Simulation summary

Task: estimate the HSE result for Rb3Ta3O6(BO3)2 in P-62m.
Answer: computed smallest valence-to-conduction band separation at the same k-point 4.37 eV

Task: estimate the a fit to the RPA's screening (on r2SCAN's bands) result for tetragonal ordered Hg0.5Zn0.5Se in P-4m2.
Answer: screening parameter 1.19 Å⁻¹

Task: estimate the HSE result for orthorhombic O7Sr2Ta2 in Cmc21.
Answer: computed E_gap 4.49 eV
In experiments on O7Sr2Ta2 (Cmcm), the band gap is 4.55 eV (powder).

Q: What does r2SCAN, from the Fermi surface give for orthorhombic PdSiTa in Pnma?
A: The average plasma frequency is 2.82 eV.

Q: What does r²SCAN give for Li2CdSiTe4 in I-4?
A: The atomic volume is 31.2 Å^3/atom.

Q: What does PBEsol, Reuss's bound at 300 K give for rhombohedral EuN2Nb in R-3m?
A: The PBEsol-calculated K_Reuss at 300 K is 209 GPa.

Task: estimate the r2SCAN+rVV10 result for monoclinic Ca3O4Pd in C2/m.
Answer: atomic volume 13.2 Å^3/atom

Task: estimate the r²SCAN result for orthorhombic TlHCO2 in Cmcm.
Answer: ΔH_f -0.86 eV per atom